Calculated properties

Calculations on Al-site C neighboring a H interstitial in corundum (Al$_{2}$O$_{3}$) (charge +1, spin 1/2, about C1 symmetry, nucleus: Al with 6 O at 1.82 to 2.22 Å, 3.23 Å from the atom with the most spin) with r²SCAN on HSE06 geometries (remark: this charge is never the stable one; the isotropic part lacks core polarization) yield an isotropic component of the aluminum-27 hyperfine interaction of 13.4 MHz and a ²⁷Al anisotropic hyperfine constant b (A∥ = a + 2b) of 1.29 MHz.